Simulation summary

crystal; symmetry; case; theory; remark; isotropic component of the ⁹¹Zr hyperfine tensor [MHz]
baddeleyite (ZrO2); -; H interstitial defect complexed with a F interstitial defect, charge +1, spin 1/2, about C1 symmetry, nucleus: Zr with 7 O at 2.05 to 2.28 Å, 4.29 Å from the atom with the most spin; PBEsol on HSE06 geometries; "the isotropic part is numerically unsure by about 3 MHz; the isotropic part lacks core polarization"; -9.51
HfZrO4; Pc, no. 7; O vacancy complexed with an O vacancy, polar orthorhombic phase, Hf and Zr in alternate (001) planes, charge -1, spin 1/2, on the O site with 2 Hf and 2 Zr at a mean 2.19 Å and the O site with 2 Hf and 2 Zr at a mean 2.19 Å, about C1 symmetry, nucleus: Zr with 5 O at 2.12 to 2.28 Å, with the most spin; DD-PBE0 on HSE06 geometries; "hardly checked against measurements for such a metal; this charge is never the stable one; much of the isotropic part may be the PAW potential's error; the isotropic part is numerically unsure by about 3 MHz; the orbital term is left out, and may be large; the isotropic part lacks core polarization"; 45.1